DFT results

Calculations on a complex of a substitutional Al impurity at the Si site and a H interstitial defect in low quartz (O2Si) (charge 0, C1 symmetry, local vibrational mode: the only one, mainly a stretch of O-H) with r2SCAN meta-GGA yield a deuterium isotopic shift Δν in the harmonic approximation (D substituted for the defect H) of -957.1 cm^-1, a harmonic H/D frequency ratio with the defect's H replaced by D of 1.374 and a harmonic isotopic shift on replacing ¹⁶O with ¹⁸O at a site 0.98 Å from the defect's H of -11.4 cm^-1.
Calculations on Bi on Si's site next to interstitial N in diamond cubic Si [Fd-3m] (charge 0, Cs symmetry, local vibrational mode: the 3rd highest of 3, mostly of atoms other than the defect's N) with r2SCAN meta-GGA yield a ν_harm(¹⁵N) − ν_harm(¹⁴N) for isotopic substitution of the defect N of -0.8 cm^-1.